DFT results

LiHfRhSi (F-43m) by vdW-DF3-opt1 => lowest zone-center optical phonon frequency (negative if imaginary) 193.0 cm^-1
copper cadmium chloride (Cu2CdCl4) (No. 111) by PET-OMAD-S (machine-learned potential) => lowest zone-center optical phonon frequency (negative if imaginary) 42.01 cm^-1
Ni5Al3 intermetallic (No. 65) by HSE06 => lowest zone-center optical phonon frequency (negative if imaginary) 123.3 cm^-1
NbN (Pm-3m), on the lattice of NbO by PBEsol => lowest zone-center optical phonon frequency (negative if imaginary) 173.2 cm^-1